compound	system	method	remark	formation energy of substitutional Mg on the Si site (referenced to the elemental solids) [eV]	energy change on moving the impurity to this site from an equivalent site 5.1 Å below the surface [eV]
magnesium incorporated at one Si lattice site 1.9 Å beneath the PtSi(011) surface (Si-terminated)	axes b < a < c	r2SCAN+rVV10 on rescaled rev-vdW-DF2 geometries	the same calculation in rev-vdW-DF2 missed its lab check on pure metals	0.02	0.56